PBEsol gives TaNbN2 (P3m1) a K0 of 353 GPa.
r2SCAN gives the (11-20) facet of ScAu2Zn2Ga (P-3m1, no. 164) (film thickness 4.5 Å) a D(E) averaged from about 0.2 eV below to about 0.2 eV above EF of 0.419 states/eV per atom.